Simulation summary

- ordered MnSe0.25Te0.75 (space group P4mm), (001) plane strained biaxially by +1%: rev-vdW-DF2 magnetization M 0.00 μB/atom
- LaNaSeTe (space group R3m): GGA-PBEsol hole eff. mass (directional harmonic avg.) 0.622 m0
- CrNbTe4, nanosheet, in-plane εxx = εyy = +4%: GGA-PBE (remark: doubtful) total energy per atom referenced to zero strain 20.02 meV atom⁻¹
- B4Mn3W3 (space group Amm2): MACE-MPA-0 (machine-learned potential) enthalpy of formation -0.42 eV per atom
- Y2S2Se (space group P-3m1): DFT-LDA hole eff. mass (directional harmonic avg.) 1.315 m0
- NbS4Se4TiW2 (space group P-6m2): PBE+D3(BJ) enthalpy of formation -0.89 eV per atom
- O6Pb2ScTa (space group Pmm2), +2% uniaxial strain parallel to [001]: GW (G0W0 from PBEsol) calculated minimum vertical band gap 3.490 eV
- MgO3Zn2 (space group R3), at 5 GPa: revTPSS hole eff. mass (directional harmonic avg.) 0.694 m0